neutral loss of CO on electron ionization of gaseous RuH(CO)$_3$ (products: RuH(CO)$_2$⁺ + CO + 2 e⁻) by r2SCAN-D4//ωB97X-D3(BJ) (remark: not checked against measurements) => reaction threshold energy from thermochemistry at 0 K 9.28 eV
wurtzite GaN co-doped with Mg (33.3% of cation sites) and Ta (16.7% of cation sites), stress-free, one quasi-random Ga24Mg16Ta8N48 cell, single domain by r2SCAN (remark: the same calculation in r2SCAN+rVV10 missed its lab check) => piezoelectric modulus d$_{33}$ 11.9 pm/V, piezoelectric modulus d$_{31}$ -4.1 pm/V, piezoelectric modulus d$_{15}$ -2.4 pm/V, effective piezoelectric coefficient d33,f of a clamped film along c 8.01 pm/V
monoclinic HfO2 (P21/c), C on O's site next to F on O's site, in its lowest form at each charge by HSE06 (remark: the pair may not be bound; the supercell may bias an open shell's anisotropy; not checked against measurements) => lowest principal value of the defect elastic dipole, q = +4, Fermi energy at the valence-band maximum (expansion positive) -5.3 eV, second-largest principal value of the elastic dipole tensor P$_{ij}$ at q = +4 with the Fermi level at the valence band edge (positive sign for expansion) 6.7 eV, P$_{max}$(q = +4, E$_F$ = E$_{VBM}$), largest eigenvalue of the elastic dipole tensor (positive = expansion) 13.1 eV
bare (110)-oriented tungsten surface, C atom (bonded to 2 H, O and C) of intact adsorbed EtOH, coverage 0.88 per nm² by RPBE ΔSCF on r2SCAN+rVV10 geometries (remark: its lab check passed, but had no case like this) => C 1s BE (vs. E$_F$, one-point calibration to experiment) 286.73 eV
vacuum-separated Hf$_{0.5}$Zr$_{0.5}$O$_2$ (110) slab containing 6 cation planes and constructed from the tetragonal structure (space group P42/nmc), indexed on a 3.6 × 3.6 × 5.2 Å cell, Hf and Zr in alternate planes, with 1 × (O replaced by NH) on each face per 26 Å² cell by one-shot HSE06 on r2SCAN+rVV10 orbitals and geometries (remark: not checked against measurements; it may have no barrier to the lower form; sensitive to the arrangement of H; only metastable) => change in ionization potential relative to the bare film (from the bulk VBM, averaged over both surfaces) -1.14 eV
gaseous ZrO, name: zirconium monoxide by r2SCAN-D4//ωB97X-D3(BJ) (remark: a ground state's spin is unsure) => first adiabatic ionization energy 6.77 eV
In-Ga-Zn oxide (amorphous, 4:1:1 metal atomic ratio), In atom (bonded to 6 O; 3.93 Å from the defect) at an O vacancy (charge +2; the missing O was bonded to 3 In and 1 Zn; nearest metals In at 2.4 Å, In at 2.4 Å, In at 2.5 Å, Zn at 2.5 Å and Zn at 3.2 Å) by LAK on r2SCAN geometries (remark: such values missed their lab check, which had only other elements; a learned potential made the glass) => ¹¹⁵In quadrupole coupling C_Q (eQV_zz/h) 179 MHz
V_O + N near the interface of a-Al$_2$O$_3$ on a-In$_3$GaZn$_2$O$_8$, 6.7 Å into the amorphous In3GaZn2O8 from interface 2 by HSE06 (remark: one site in one model) => net spin magnetic moment in charge state -1 0.00 μB, minimum bond length at the N atom (N–In bond), charge state -1 2.086 Å, net atomic charge on the N atom from IAO population analysis, charge state -1 -0.94 e
the gas-phase dissociation Mo(tBu)Cl5⁺ (rearranged) → Mo(tBu)Cl4⁺ (as loosely held pieces) + Cl by ωB97M-V//ωB97X-D3(BJ) (remark: not checked against measurements; far from the other functionals) => dissociation energy at 0 K 1.89 eV
a free-standing (-111) film of 6 cation layers cut from monoclinic (P21/c) HfO2, bare, doped with 1 Ca for Hf and 1 O vacancy per 44 Å² cell, dopants in the second cation layer by one-shot HSE06 on r2SCAN+rVV10 orbitals and geometries (remark: not checked against measurements; the k-mesh can miss a band edge) => ionization energy (IE) on the side nearer the dopant atoms 7.18 eV, ionization potential on the side away from the dopants 7.59 eV, electron affinity (E$_{vac}$ − E$_C$), near-dopant face 1.94 eV, EA (far face) 2.35 eV, theoretical VBM–CBM gap (counting any surface states) 5.24 eV
gas-phase reaction SbH2(NEt2) → SbH3 + EtN=CHMe by ωB97M(2)//PBE0-D3(BJ) (remark: not checked against measurements) => Δ‡H at 298 K (one step) 265.5 kJ mol⁻¹
Cu bulk crystal (Fm-3m), etch reaction Cu(s) + 2 HCl(g) + N2H4(g) → CuCl2(N2H4)(g) + H2(g) by rev-vdW-DF2//r2SCAN+rVV10 (remark: only r2SCAN+rVV10 has a lab check's verdict) => net reaction energy per atom removed 0.09 eV
Si(100)-(2×1):H with one H bonded to each Si of every dimer, band of the Si-H stretch of SiH bonded to three Si (one mode per cell) at the reacting site before the step Si-H* + SiMe3(NMe2) → Si-SiMe3* + HNMe2, 1.2 nm² cell by PBEsol => ω$_{harm}$ 2095 cm⁻¹
an extra Cu atom in amorphous SiBCN with 8% H, mean over cells' lowest sites by r2SCAN+rVV10 on r2SCAN geometries (remark: not checked against measurements; the glass is a bond-switching model; the guest binds to a flaw of the glass in some cells; a charge between them is left out, as it didn't stay on the guest) => (+/−) defect level above the top of the valence band 0.93 eV
isolated O⁰–Hg⁰ atom pair, lowest electronic state found by scalar-relativistic r2SCAN => highest occupied orbital eigenvalue ε$_H$ at 1.1 Å -5.71 eV, highest occupied orbital eigenvalue ε$_H$ at 1.2 Å -6.00 eV, highest occupied orbital eigenvalue ε$_H$ at 1.3 Å -6.25 eV, highest occupied orbital eigenvalue ε$_H$ at 1.4 Å -6.42 eV, highest occupied orbital eigenvalue ε$_H$ at 1.5 Å -6.48 eV, highest occupied orbital eigenvalue ε$_H$ at 1.6 Å -6.46 eV
elementary step Al(N(CH3)2)Cl2* → N(CH3)2* + AlCl2* on Al3Ti(110) with Al termination by rev-vdW-DF2 (remark: this method missed its lab check) => forward activation barrier from the adsorbed reactant 0.93 eV, apparent activation energy relative to the gas-phase reactant -1.55 eV
bilayer of a-Al$_2$O$_3$ on top of a-Si$_3$N$_4$, N atom (bonded to 2 Si at 1.61 to 1.64 Å with an angle of 116°; 4.1 Å into the amorphous Si3N4 from the interface) in a stack by r2SCAN ΔSCF on HSE06 geometries (remark: atoms' shifts narrowly missed their lab check; one small model of the interface) => E$_B$ − ⟨E$_B$⟩ for N 1s (average taken inside the amorphous Si$_3$N$_4$) -2.03 eV
InP (F-43m), in tension along [210], other stresses relaxed by r2SCAN => shortest In–P bond length at peak stress among bonds present in the unstrained crystal 2.55 Å, longest In-P distance at maximum stress among pairs that are neighbours in the undeformed lattice 2.80 Å
amorphous In-Ga-Zn oxide (In:Ga:Zn = 1:1:2), Ga atom (with a share of the trapped electrons; neighbours O at 1.87, 1.88 and 1.89 Å; nearest metal Ga at 2.55 Å; 1.83 Å from the defect) at an O vacancy (charge 0; the missing O was bonded to 2 Ga and 1 Zn; nearest metals Ga at 1.5 Å, Ga at 1.8 Å, Ga at 3.2 Å, Zn at 3.3 Å and Zn at 3.4 Å) by r2SCAN (remark: a learned potential made the glass; includes a lasting rearrangement of the glass) => gain ΔN$_s$ in sphere-integrated s-state occupation, referenced to the same atom in the defect-free system 0.07
gas-phase reaction SbMe2Et → SbMe2 + Et by CCSD(T)//PBE0-D3(BJ) => bond strength as the dissociation enthalpy at T = 298 K 236.8 kJ mol⁻¹
pristine (100) surface of TiN, reaction [C2H5S]* + MoO2Cl2 → Cl* + [C2H5S]MoO2Cl at a full inhibitor layer of ethanethiol (bound by EtSH → C2H5S* + ½ H2; 5.0 per nm²), 1.78 nm² cell, gas at 10 Pa by transition-state theory on r2SCAN+rVV10 (remark: not checked against measurements; an upper limit; other bonds change too; with estimated vibrations) => log₁₀ of the net reaction rate per surface site (s⁻¹) at 250 °C, side reactions ignored 4.2, log₁₀ of the net reaction rate per surface site (s⁻¹) at 400 °C, side reactions ignored 4.1, log₁₀ of the net reaction rate per surface site (s⁻¹) at 550 °C, side reactions ignored 4.1
clean silicon (001) surface with a 2×1 reconstruction, reaction BH3(g) → BH2* + H* (dissociative adsorption; BH2 goes to the Sb atom and H to the Si atom) at the two atoms of one dimer (bare Si and bare Sb), 2.36 nm² cell by rev-vdW-DF2//r2SCAN+rVV10 (remark: r2SCAN+rVV10 missed its lab check on barriers; a higher saddle may lie on the way; the adsorbed state is at another site) => ΔE‡ (from the adsorbed state) 1.40 eV
CuAu-type InGaAs$_2$, pair made of a hydrogen interstitial defect and an arsenic vacancy defect (H$_\text{i}$–Vac$_\text{As}$), an ordered alloy, in its lowest form at each charge by HSE06 (remark: not checked against measurements) => lowest principal value of the defect elastic dipole, q = +2, Fermi energy at the valence-band maximum (expansion positive) -1.7 eV, second-largest principal value of the elastic dipole tensor P$_{ij}$ at q = +2 with the Fermi level at the valence band edge (positive sign for expansion) 1.4 eV, P$_{max}$(q = +2, E$_F$ = E$_{VBM}$), largest eigenvalue of the elastic dipole tensor (positive = expansion) 11.3 eV
alpha-Al$_2$O$_3$ (R-3c), pair made of a nitrogen atom occupying an oxygen lattice site and a carbon atom occupying an aluminum lattice site (N$_\text{O}$–C$_\text{Al}$), charge +1, spin 1/2, about C1 symmetry, nucleus: O with 4 Al at 1.84 to 2.03 Å, 2.79 Å from the atom with the most spin by HSE06 (remark: this charge is never the stable one) => ¹⁷O hyperfine coupling (A$_{xx}$ + A$_{yy}$ + A$_{zz}$)/3 -3.67 MHz, anisotropic ¹⁷O hyperfine coupling constant b (A∥ = a + 2b) -3.84 MHz, ¹⁷O quadrupole coupling constant 2.60 MHz, quadrupole asymmetry parameter 0.51, site spin magnetisation (Voronoi-cell integration) 0.021 electrons, s-projected spin magnetization within the atom's PAW sphere 0.001 electrons